Q: What does r2SCAN on HSE06 geometries give for the complex formed by a chlorine-on-oxygen substitution and a fluorine-on-oxygen substitution (ClO–FO) in alpha-aluminium oxide (charge -1, spin 1/2, about C1 symmetry, nucleus: Al with 5 O at 1.83 to 2.14 Å, 2.48 Å from the atom with the most spin) (remark: this charge is never the stable one)?
A: The ²⁷Al quadrupolar coupling constant is -13.2 MHz and the site spin magnetisation (Voronoi-cell integration) is 0.153 electrons.

Q: What does DD-PBE0 on HSE06 geometries give for Sc on Al's site next to a vacancy of N in wurtzite AlN (P63mc) (charge 0, spin 1/2, about Cs symmetry, nucleus: Al with 4 N at 1.86 to 1.90 Å, 3.26 Å from the atom with the most spin, mean of 2 alike) (remark: the sign means little, as η is near 1)?
A: The ²⁷Al quadrupolar coupling constant is 2.34 MHz.